Simulation summary

Cu4Ga3AlSe8 (No. 1), (001) slab, top layer Cu, then Se, Cu, Se, Ga, Se, Ga, Se, Cu, Se, Cu, Se and Al, from the bulk band edges
functional: hybrid DFT (HSE06)
ionization energy: 5.6 eV

Rb4P2S6·6H2O (P21/c), (010) surface, ending in 2 H (out of SH2) over O (out of RbO), Rb (out of RbO), S (out of SH2), Rb, H, HO, S, O, S, H, H, 2 P, H, H, S, O, S, HO, H, Rb, SH2, RbO, RbO, SH2 and Rb
functional: DFT (r2SCAN)
calculated electronic band gap of the surface: 3.83 eV

K3BAs2 (No. 15), Ba_K center, Wyckoff site 8f, x = 0.2, y = 0.45, z = 0.98, optimal growth conditions for forming this defect
functional: r2SCAN+rVV10 with HSE06 band edges
remark: further charges may be stable
defect formation enthalpy with the Fermi energy at midgap: 1.56 eV

LaY2Ni4Zn2 (C2/m), (010) surface, ending in LaY2Ni4Zn2 over LaY2Ni4Zn2
functional: DFT (r2SCAN)
isotropic part of the surface stress tensor (positive for tension): 1.4 N/m